Within hybrid DFT (HSE06), an isolated sheet of Ge1 Sb2 Se4 (space group R3m) (1L) (remark: doubtful) is found to have a VBM depth below vacuum of 4.99 eV. Within PBE+D3(BJ), the (110) face of sinoite (disilicon dinitride oxide) (14.0 Å thick film) is found to have a VBM depth below vacuum of 6.47 eV. Within rSCAN, the (100) surface of Al2PAs (space group Pmn21) (5.9 Å film) is found to have a VBM depth below vacuum of 5.73 eV. The (100) face of cotunnite (lead chloride) (space group Pnma) (11.3 Å thick film) was studied in WC, where its VBM depth below vacuum equals 5.54 eV. As measured, the (110) surface of InSb (F-43m) has an ionisation energy of 4.77 eV (single crystal, (110) face, photoelectric threshold). Within r2SCAN+rVV10, the (110) face of indium antimonide-I (14.1 Å thick film) is found to have a VBM depth below vacuum of 4.77 eV. The (100) face of Ge1 Si1 (space group Pmma) (d_slab = 15.8 Å, hydrogen termination) was studied in DFT (PBE), where its VBM depth below vacuum equals 4.48 eV. Within PBE+D2, an isolated sheet of CdCl2-type nickel chloride (1L) is found to have a VBM depth below vacuum of 6.47 eV. Experiment gives Nb2O5 (phase not stated) an ionisation energy of 7.79 eV. Within revTPSS, an isolated sheet of niobium pentoxide (space group P2_1/m) (2-layer stack) is found to have a VBM depth below vacuum of 9.24 eV. Within PBE+D3(BJ), an isolated sheet of In1 S1 Se2 Y1 (space group R3m) (2-layer stack) (remark: doubtful) is found to have a VBM depth below vacuum of 6.90 eV. Within DFT (PBEsol), the (100) face of monoclinic AlGaO3 (20.9 Å thick film) is found to have a VBM depth below vacuum of 6.99 eV. The (110) surface of InGa2P3 (space group Cmc21) (7.8 Å film) was studied in HSE06@PBE, where its VBM depth below vacuum equals 5.86 eV. Within DFT (PBE), the (10-10) surface of CsCdBr3 (space group P63/mmc) (13.7 Å film) is found to have a VBM depth below vacuum of 5.84 eV.